First-principles data

compound  space group  system  functional  remark  result
AgW6  Fmmm, orthorhombic  (100) biaxial strain, ε = +0.8%  GFN1-xTB (tight binding)  -  ΔE vs. the undeformed cell 1.979 meV atom⁻¹; average in-plane stress (tensile positive) 1.930 GPa
In6AgNi3  P3m1, trigonal  (11-20) biaxial strain, ε = -2.4%  DFT-PBEsol  doubtful  ΔE vs. the undeformed cell 13.12 meV atom⁻¹
Ca2NBr  R-3m, rhombohedral  (0001) biaxial strain, ε = +2.25%  rev-vdW-DF2  -  ΔE vs. the undeformed cell 8.905 meV atom⁻¹; average in-plane stress (tensile positive) 3.087 GPa
IrRu  P-6m2, hexagonal  (0001) biaxial strain, ε = -2.4%  DFT-PBEsol  doubtful  ΔE vs. the undeformed cell 38.61 meV atom⁻¹
In3PAsSb  Cm, monoclinic  uniaxially strained by +3% along [100]  DFT-PBEsol  -  ΔE vs. the undeformed cell 6.226 meV atom⁻¹; uniaxial stress σ (positive in tension) 2.463 GPa
WBa3O6  R-3, rhombohedral  (0001) biaxial strain, ε = -0.8%  DFT-PBEsol  -  ΔE vs. the undeformed cell 0.898 meV atom⁻¹; average in-plane stress (tensile positive) -0.860 GPa
PtZrSe3Te  -  sheet, strained -2% along both in-plane axes  CHGNet 0.3.0 (machine-learned potential)  -  ΔE vs. the undeformed cell 2.186 meV atom⁻¹; average in-plane stress (tensile positive) -0.504 N/m
HfSnSi2O8  I-4m2  -1% uniaxial strain along [001]  MACE-MPA-0 (machine-learned potential)  -  ΔE vs. the undeformed cell 1.227 meV atom⁻¹; uniaxial stress σ (positive in tension) -3.589 GPa